Simulation summary

LAK predicts that an O vacancy in a stack of monoclinic HfO2(010) sandwiched between TiN(001) electrodes (9.9 Å from the electrode's outer plane at interface 2, in the monoclinic HfO2, at a site bonded to 3 Hf, 9.4×10¹³ per cm²) (remark: one site in one model) has a charge state at the electrode's Fermi level of 0.00 e and a number of Bader electrons that the electrode gains from the defect of -0.01.